{"compound": "trigonal TlAgPtF₆", "space_group": "P312", "method": "HSE06", "remark": "doubtful: it includes the strain energy of another functional's geometry", "E_form [eV per atom]": -1.57}
{"compound": "tetragonal copper(II) hexafluorozirconate", "space_group": "I4/m", "method": "r²SCAN", "mean atomic volume [Å3/atom]": 15.7}